monoclinic Ga5Mg (C2/m) / r2SCAN / states at the Fermi level per eV per atom of its element (Ga 4s): 0.095 / states at the Fermi level per eV per atom of its element (Ga 4p): 0.28
rhombohedral CuIn2Pd4Sr (R-3m) / r2SCAN / states at the Fermi level per eV per atom of its element (Sr 4d): 0.47 / states at the Fermi level per eV per atom of its element (Pd 4d): 0.23 / states at the Fermi level per eV per atom of its element (Cu 3d): 0.13 / states at the Fermi level per eV per atom of its element (In 5s): 0.078 / states at the Fermi level per eV per atom of its element (In 5p): 0.62
tetragonal CoGdSi (P4/nmm) / r2SCAN / states at the Fermi level per eV per atom of its element (Gd 5d): 0.69 / states at the Fermi level per eV per atom of its element (Gd 4f): 0.029 / states at the Fermi level per eV per atom of its element (Co 3d): 0.49 / states at the Fermi level per eV per atom of its element (Si 3p): 0.22
cubic AlAu2Zr3 (Fd-3m) / r2SCAN / states at the Fermi level per eV per atom of its element (Zr 4d): 1.13 / states at the Fermi level per eV per atom of its element (Au 5d): 0.15 / states at the Fermi level per eV per atom of its element (Al 3p): 0.20
monoclinic LaO15Sr4Ti5 (C2/m) / r²SCAN+U / states at the Fermi level per eV per atom of its element (Sr 4d): 0.020 / states at the Fermi level per eV per atom of its element (La 5d): 0.033 / states at the Fermi level per eV per atom of its element (La 4f): 0.045 / states at the Fermi level per eV per atom of its element (Ti 3d): 0.67 / states at the Fermi level per eV per atom of its element (O 2p): 0.013
orthorhombic Cu2Ga5Y (Immm) / r2SCAN / states at the Fermi level per eV per atom of its element (Y 4d): 0.40 / states at the Fermi level per eV per atom of its element (Cu 3d): 0.070 / states at the Fermi level per eV per atom of its element (Ga 4s): 0.068 / states at the Fermi level per eV per atom of its element (Ga 4p): 0.18
tetragonal AuNb5Pt4 (P4/mmm) / r2SCAN / states at the Fermi level per eV per atom of its element (Nb 4d): 0.74 / states at the Fermi level per eV per atom of its element (Pt 5d): 0.32 / states at the Fermi level per eV per atom of its element (Au 5d): 0.16
tetragonal MoV5W2 (I4/mmm) / r2SCAN / states at the Fermi level per eV per atom of its element (V 3d): 1.11 / states at the Fermi level per eV per atom of its element (W 5d): 0.65 / states at the Fermi level per eV per atom of its element (Mo 4d): 0.50